Simulation summary

Calculations on ScPd2Cu2 (C2/m) with r2SCAN yield a mean Bader basin volume V_Bader of Sc of 9.9 Å3, a mean Bader basin volume V_Bader of Pd of 18.1 Å3 and a mean Bader basin volume V_Bader of Cu of 13.4 Å3.